Computed values

Crystal & Functional & Remark & n-SBH [eV] & p-SBH [eV] \\
\hline
tetragonal iridium oxide (100) on a tetragonal zirconia(100) substrate & r²SCAN+rVV10 with HSE06 band edges & this method failed a lab check: a barrier's change between two metals on one substrate & 2.72 & 2.97 \\
Ta$_2$Se/3C-SiC(110) & r²SCAN with HSE06 band edges & this method failed its lab check & 0.00 & 2.22 \\